compound  space group  case  functional  remark  result
Zn2Ga2Sn2Sb5As  C2  -  PBEsol  -  heat of formation -0.04 eV/atom
LiLaRhSb (lithium lanthanum rhodium antimonide)  F$\bar{4}$3m, cubic  -  r²SCAN  -  heat of formation -0.89 eV/atom
Cr-Rh-Pt compound CrRh$_2$Pt  C2/m, monoclinic  -  PBEsol  -  DOS near E$_F$ (about ±0.4 eV) 1.027 states/eV per atom; spin polarisation of the electronic states near the Fermi level 43.61 %; max. atomic spin moment m$_s$ 2.061 Bohr magnetons
Ir-Pt-Ni-Al compound Ir$_2$PtNiAl$_2$  P4mm, tetragonal  -  HSE06  without LO-TO splitting  highest Γ-point phonon frequency 408 1/cm
Au-In-Ga compound AuInGa$_2$  P4/mmm, tetragonal  -  PBEsol  -  DOS near E$_F$ (about ±0.2 eV) 0.406 states/eV per atom; VRH shear modulus G 8.04 GPa; Hill Young's modulus E$_H$ 23.14 GPa; elastic constant C$_{11}$ 73.84 GPa; elastic constant C$_{12}$ 59.09 GPa; elastic constant C$_{13}$ 54.77 GPa
CdSbP  C2, monoclinic  +0.5% uniaxial strain along [100]  r²SCAN  -  lowest optical phonon frequency at Γ (imaginary shown as negative) 49.14 1/cm
TlCu3O2  P-3m1  -  PBEsol  doubtful: it relaxed to a cell whose proportions differ from the given one's by over 8%; without LO-TO splitting  highest Γ-point phonon frequency 596 1/cm
BaScF$_5$ (barium scandium fluoride)  P4/mmm, tetragonal  -  PET-MAD-S 1.6 (machine-learned potential)  -  VRH shear modulus G 46.87 GPa; Hill Young's modulus E$_H$ 122.2 GPa; elastic constant C$_{11}$ 198.3 GPa; elastic constant C$_{12}$ 101.7 GPa; elastic constant C$_{13}$ 46.74 GPa; elastic constant C$_{33}$ 162.9 GPa
Mg2CdHgSSe3  Amm2  -  MACE-MPA-0 (machine-learned potential)  -  bulk modulus 43 GPa
Mg$_2$Si (magnesium silicide)  Fm$\bar{3}$m, cubic  +1% biaxial strain in the (111) plane  PBEsol+D3(BJ)  -  total energy per atom referenced to zero strain 1.876 meV/atom; direction-averaged in-plane stress σ$_{ip}$ (positive for tension) 1.385 GPa
CuNiP  F-43m  -  WC  -  volume per atom 12.4 Å³/atom
RuPSe  P2$_1$/c, monoclinic  -  PBEsol+DMFT  -  calculated band-gap energy 0.21 eV